Calculated properties

PET-MAD-S 1.6 (machine-learned potential) gives CuZnGaSb2 in Pmmm a bulk modulus B_0 of 62 GPa.
rigid-ion Morse (force field) predicts that Mg4MnO5 in R-3m (+1.6% uniaxial strain along [0001]) has an E(ε) − E(0) of 1.906 meV/atom and a uniaxial stress (tension positive) of 3.954 GPa.
MS2 gives L12 Pt3Sn (at p = 5 GPa) a near-Fermi-level density of states (DOS, window half-width ≈ 0.2 eV) of 0.301 states/eV per atom and a Fermi velocity averaged over the Fermi surface of 3.252 10⁵ m/s.
SevenNet-0+D3(BJ) (machine-learned potential) predicts that orthorhombic MgZnSe2 in Pmn21 has a formation energy of -0.95 eV atom⁻¹.
r2SCAN meta-GGA predicts that a 2D form of GeSnS2Se2 (uniaxially strained by +1.2% along a shortest lattice vector) has an electron effective mass m* of 0.34 m₀.
DFT (PBEsol) gives trigonal InAl2P3 in P3m1 (-2.4% isotropic strain within the (0001) plane) an out-of-plane strain ε_⊥ for the (0001) orientation of 1.444 %.
DFT-LDA predicts that monoclinic Mo3VS7Se in Cm (at p = 6 GPa) (remark: doubtful) has a near-Fermi-level density of states (DOS, window half-width ≈ 0.4 eV) of 0.244 states/eV per atom.
DFT-LDA predicts that monoclinic CoNiGeSi in Pm (-1% isotropic strain within the (001) plane) has a near-Fermi-level density of states (DOS, window half-width ≈ 0.4 eV) of 0.356 states/eV per atom, an E(ε) − E(0) of 2.380 meV/atom and an average in-plane normal stress (+ tensile, − compressive) of -3.232 GPa.